We ran DFT (PBEsol) on the (101) surface of ScTa2Ga4 [I4/mmm] (12.6 Å film) and found that its vacuum work function is 4.6 eV.
We ran r2SCAN+SOC on the (0 1 0) surface of CaPtSi [Pnma] (8.7-Å-thick slab) and found that its vacuum work function is 3.4 eV.
When the (0 1 0) surface of Sc3Cu [Immm] (7.1-Å-thick slab) is calculated with r2SCAN+D3(BJ), the vacuum work function is 3.5 eV.
When a sheet of CuBi [Pmma] (2 layers) is calculated with BEEF-vdW (remark: doubtful), the vacuum work function is 4.0 eV.
When the (110) surface of Ti3TaCoAl5 [P4mm] (4.0 Å film) is calculated with DFT (r2SCAN), the vacuum work function is 4.1 eV.
We ran DFT (LDA) on a neutral Pb vacancy in a sheet of In2PbF4 (28-atom cell) (remark: doubtful) and found that its vacuum work function is 5.2 eV.
We ran DFT (r2SCAN) on a (100) film of RuCuAl4 (about 12 Å thick, with Ga for the outermost Al) and found that its vacuum work function is 4.4 eV.
We ran DFT (PBEsol) on the (1 1 0) surface of Y2Ni3 [Cmce] (8.8-Å-thick slab) and found that its vacuum work function is 3.5 eV.